{"compound": "cubic CoFe2Ge", "space_group": "F-43m", "method": "optB88-vdW", "near-Fermi-level density of states (DOS, window half-width ≈ 0.4 eV) [states/eV per atom]": 0.664, "spin polarization P close to the Fermi level [%]": -4.09, "largest single-site spin moment (m_max) [Bohr magnetons]": 2.619}
{"compound": "YMn6Ga2Sn4", "space_group": "P6/mmm", "system": "Cd substituting for Sn (8-fold site), 1 in 12", "method": "r²SCAN", "near-Fermi-level density of states (DOS, window half-width ≈ 0.4 eV) [states/eV per atom]": 0.642, "spin polarization P close to the Fermi level [%]": -36.92, "net spin magnetisation per cell [Bohr magnetons]": 46.39, "largest single-site spin moment (m_max) [Bohr magnetons]": 2.932}